First-principles data

ordered NiCl1.5Br0.5 in C2/m, atomically thin sheet, layer count 1 by r²SCAN+rVV10 => ionization energy 6.9 eV
2H delafossite silver cobalt oxide(11-20), 5.8 Å thick by PBE => ionization energy 4.5 eV
GeSe (germanium monoselenide), neutral V_Se in a sheet, 36 atoms/cell by PBEsol => ionization energy 4.5 eV
ZrO2 in Pca21, (100) surface, 5.3 Å film by HSE06@PBE => ionization energy 8.5 eV
SnSSe in P3m1, sheet, 4 layers by HSE06@PBE (remark: doubtful) => ionization energy 6.7 eV
In2S3 (indium sulphide) in R-3c, (0001) slab, 5.9 Å thick by PBEsol => ionization energy 5.9 eV
InSbSe2Te, sheet by PBE+D3 (remark: doubtful) => ionization energy 5.1 eV
Cd2HgSeTe2(11-20) in P3m1, 4.5 Å thick by PBEsol => ionization energy 5.4 eV
monoclinic copper germanium sulfide(010) in Cc, 11.3 Å thick by PBE => ionization energy 5.0 eV
Bi2Te3 (bismuth(III) telluride) in R-3m, atomically thin sheet, layer count 1 by HSE06 => ionization energy 5.7 eV; vs expt.: Bi2Te3 (R-3m): ionisation energy 5.3 eV (photoemission threshold)
tetradymite-type Bi2Se2Te, atomically thin sheet, thickness of 2 layers by r²SCAN+rVV10 => ionization energy 5.7 eV
ordered Ga0.5Al0.5As(100) in Pmn21, 4.0 Å thick by HSE06@PBE => ionization energy 5.9 eV
In4AlGaAs6 in Cm, (010) surface, 18.9 Å film by PBE+D3(BJ) => ionization energy 4.8 eV
ZrNF (zirconium nitride fluoride) in P21/c, (001) slab, 10.6 Å thick by HSE06@PBE => ionization energy 3.7 eV
4H-SiC in P63mc, (10-10) surface, 8.0 Å film, hydrogen-capped by PBE0@PBE => ionization energy 6.0 eV
ZrSiN2F2, (010)-cut slab, film thickness ~7 Å, plane indexed on the ordered lattice, Br replacing the outermost F atoms by LDA => ionization energy 5.8 eV
alpha-lithium gallium oxide(11-20) in R-3m, 7.2 Å thick by LDA => ionization energy 6.1 eV
BiSbSTe2 in R3m, atomically thin sheet, layer count 1 by HSE06@PBE (remark: doubtful) => ionization energy 5.3 eV
cubic diamond (carbon), (110) slab, 11.4 Å thick hydrogen-passivated film by PBEsol => ionization energy 3.1 eV
rock-salt BaSe in Fm-3m, (001) surface, 9.9 Å film by PBE+rVV10L => ionization energy 4.2 eV; vs expt.: BaSe (cubic, Fm-3m): ionisation energy 4.7 eV (298 K, photoelectric threshold)
orthorhombic-II hafnium dioxide(001), 13.0 Å thick by r2SCAN => ionization energy 8.1 eV
In3P2As(11-20) in P3m1, 10.5 Å thick by PBEsol => ionization energy 5.1 eV
2H-tungsten telluride, atomically thin sheet, layer count 1 by rVV10 => ionization energy 4.8 eV
stishovite (silicon dioxide) in P42/mnm, (100) slab, 10.5 Å thick by RPBE => ionization energy 8.5 eV; vs expt.: SiO2 (amorphous): ionisation energy 9.4 eV